First-principles data

| compound | space group | system | functional | remark | result |
|---|---|---|---|---|---|
| Ti4WC5 | R-3m | +3% biaxial strain in the (10-10) plane | PBE | - | DOS within ~0.2 eV of EF 0.246 states/eV per atom; E_strain 31.65 meV per atom; average in-plane stress (σxx + σyy)/2 (tensile > 0) 15.81 GPa |
| rock-salt TiC | - | - | PBEsol | - | DOS within ~0.2 eV of EF 0.151 states/eV per atom; mean magnitude of the group velocity on the Fermi surface 5.582 10⁵ m/s; Drude plasma energy ħω_p averaged over directions 3.549 eV; ρ × λ (directional average) 24.04 10⁻¹⁶ Ω m² |
| MoPt2-type Pt2V | - | - | vdW-DF | - | DOS within ~0.2 eV of EF 0.684 states/eV per atom; mean magnitude of the group velocity on the Fermi surface 4.688 10⁵ m/s |
| Ga4Cu3Ba | P4/mmm | +0.5% biaxial strain in the (001) plane | WC | - | DOS within ~0.2 eV of EF 0.442 states/eV per atom |
| Ti3Sn | Cmcm | -1% uniaxial strain along [010] | LAK | - | DOS within ~0.2 eV of EF 0.839 states/eV per atom |
| PtSeTe | P3m1 | at 0.5 GPa | r2SCAN+rVV10 | - | DOS within ~0.2 eV of EF 0.291 states/eV per atom; mean magnitude of the group velocity on the Fermi surface 5.061 10⁵ m/s |
| LuCoMnSi2 | I-4m2 | on the lattice of PrCoMnSi2 | LAK | - | DOS within ~0.2 eV of EF 0.418 states/eV per atom; degree of spin polarisation around EF 34.55 %; maximum local spin moment 3.092 μB |
| SnCdCu2O4 | P-3m1 | +1.6% biaxial strain in the (11-20) plane | r²SCAN | doubtful: the average over energy may be far from the value at the Fermi level itself, and can even change the other way | DOS within ~0.2 eV of EF 0.568 states/eV per atom |
| CuRuCo2 | P-6m2 | - | r²SCAN | - | DOS within ~0.2 eV of EF 0.919 states/eV per atom; mean magnitude of the group velocity on the Fermi surface 2.839 10⁵ m/s; degree of spin polarisation around EF -9.40 %; maximum local spin moment 1.787 μB |
| NbTa2C3 | I4/mmm | - | PBEsol | - | DOS within ~0.2 eV of EF 0.277 states/eV per atom |
| CoNiGe2 | Pmn21 | - | LDA | - | DOS within ~0.2 eV of EF 0.371 states/eV per atom |
| Ni2ThGe2 | I4/mmm | +1.5% biaxial strain in the (001) plane | PBEsol | - | DOS within ~0.2 eV of EF 0.540 states/eV per atom; E_strain 5.369 meV per atom; average in-plane stress (σxx + σyy)/2 (tensile > 0) 3.354 GPa |